Calculated properties

bare W(110) surface, reaction Ru(EtCp)(NC4H4) → Ru(EtCp)* + NC4H4* (Ru(EtCp)(NC4H4) = (ethylcyclopentadienyl)(pyrrolyl)ruthenium), 1.13 nm² cell by r²SCAN+rVV10 (remark: not checked against measurements) → reaction energy (from the separated reactants to the adsorbed products, with the surface annealed) -5.14 eV
SiF4 on CH3-passivated amorphous SiO2 with 4.1 Si-bound CH3 groups per square nanometre, coverage 0.69 per nm², intact by ωB97M-V//r²SCAN+rVV10 (remark: not checked against measurements; one small patch, and a learned potential made the glass) → adsorption energy (negative if bound) -0.41 eV
amorphous In-Ga-Zn oxide (In:Ga:Zn = 2:2:1), In atom (with a share of the trapped electrons; neighbours O at 2.11, 2.19, 2.22 and 2.24 Å; nearest metal In at 2.86 Å; 2.38 Å from the defect) at interstitial H (charge -1; as a hydroxyl; nearest metals Ga at 2.3 Å, In at 2.4 Å, In at 2.4 Å, Zn at 2.5 Å and Ga at 2.5 Å) by r²SCAN ΔSCF (remark: not checked against measurements; a learned potential made the glass; it may ionize in a larger cell; metals trap two of the electrons, and in HSE06 such forms are almost never as stable as charge +1; without the cell's charged background, about 0.2 eV higher per unit of positive charge) → core-level In 3d binding-energy shift (relative to its element's mean in the defect-free film) -0.74 eV
OH-terminated amorphous HfO2 (6.7 OH nm⁻²), reaction C4H12NSi* + H2O → C4H13NOSi + H* at a full inhibitor layer of bis(dimethylamino)dimethylsilane (bound by SiMe2(NMe2)2 + H* → SiC4H12N* + C2H7N; 1.7 per nm²), 1.19 nm² cell by optB88-vdW//r²SCAN+rVV10 (remark: r2SCAN+rVV10 missed its lab check on layers' densities and losses; one patch of a glass that a learned potential made) → reaction energy (from the separated reactants to the adsorbed products) 0.39 eV, reaction energy (from the separated reactants to the separated products) 1.13 eV, desorption energy of the gaseous product 0.74 eV
SiH2CH3* → CH3* + SiH2* on Si-terminated NiSi2(111) by harmonic transition-state theory on optB88-vdW//rev-vdW-DF2 (remark: the same calculation in rev-vdW-DF2 missed its lab check on barriers) → log10 of the forward rate constant in s⁻¹ (200 °C) -3.1, log10 of the forward rate constant in s⁻¹ (300 °C) -0.5, log10 of the forward rate constant in s⁻¹ (400 °C) 1.3, log10 of the backward rate constant in s⁻¹ (300 °C, per site at unit coverages) 0.1
cyclo[CH2CH2CH2CHCH]* → cyclo[CH2CH2CHCHCH]* + H* on Rh(211) by r²SCAN+rVV10//rev-vdW-DF2 (remark: not checked against measurements; the slab's lower magnetic state isn't used) → reaction energy (each species adsorbed separately) -0.44 eV
amorphous InGaZnO4 with a surface OH density of 6.9 nm⁻², C atom (in C8H25N4Sn; bonded to 3 H and N; one of 8 alike) of reacted Sn(NMe2)4 (turned into C8H25N4Sn (with H from the slab, on Ga and O)), coverage 0.86 per nm² by PBEsol ΔSCF on r²SCAN+rVV10 geometries (remark: its lab check passed, but had no case like this; one small patch, and a learned potential made the glass; the surface is metastable, as it has a lower form; other products may be lower) → core-level C 1s binding energy (from the vacuum level of the adsorbate-free surface, calibrated to one measured line) 290.66 eV
H-terminated Si(100)-(2×1) (one H per dimer atom), Cl atom (in C3H7Cl2Si; bonded to Si; one of 2 alike) of the adsorbed product of the step Si-H* + Si(nPr)Cl3 → Si-Si(nPr)Cl2* + HCl, coverage 0.85 per nm² by PBEsol ΔSCF on r²SCAN+rVV10 geometries (remark: its lab check passed, but had no case like this; the product may have lower forms) → core-level Cl 2p3/2 binding energy (from the vacuum level of the adsorbate-free surface, calibrated to one measured line) 204.19 eV
reactant complex of the gas-phase abstraction Cu(iPr-amd) + OH → Cu(CH3CH(CH2)NC(CH3)NCH(CH3)CH3) + H2O, doublet; iPr-amd: N,N'-diisopropylacetamidinate by r²SCAN-D4//ωB97X-D3(BJ) (remark: not checked against measurements) → enthalpy at 298 K relative to the separated reactants -325.0 kJ/mol
La/Al co-doped SrTiO3 perovskite (1 La replacing Sr and 1 Al replacing Ti per 4 f.u.), lowest arrangement found, (001) film at +1% biaxial strain, space group P1 by GGA-PBEsol (remark: not checked against measurements; for one orientation of the dopants) → strain energy relative to the stress-free cell 17.0 meV per formula unit, mean in-plane stress (positive if tensile) 3.5 GPa
clean (100) surface of TiN, reaction RuO4 → RuO3* + O* at a full inhibitor layer of CF3COOH (bound by CF3COOH → C2O2F3* + ½ H2; 5.6 per nm²), 1.78 nm² cell, gas at 10 Pa by transition-state theory on r²SCAN+rVV10 (remark: not checked against measurements; from a constrained structure, not a true saddle; its electronic state is in doubt; other bonds change too; the inhibitors move aside, over an unknown barrier; the top may be a constrained point on the way into the layer; with estimated vibrations) → Arrhenius activation energy of the reaction from the adsorbed state (250 °C) 1.41 eV, log10 of the prefactor of the reaction from the adsorbed state in s⁻¹ (250 °C) 11.7, log10 of the rate constant of the reaction from the adsorbed state in s⁻¹ (250 °C) -1.9, log10 of the forward rate per site in s⁻¹, ignoring the reverse reaction (250 °C) -11.3
bare Ru(0001) surface, reaction RuCp2 → C10H9Ru* + H* (by C-H scission; RuCp2 = bis(cyclopentadienyl)ruthenium), 1.01 nm² cell by rev-vdW-DF2//r²SCAN+rVV10 (remark: r2SCAN+rVV10 missed its lab check on barriers; a higher saddle may lie on the way) → transition-state energy (relative to the separated reactants) -1.72 eV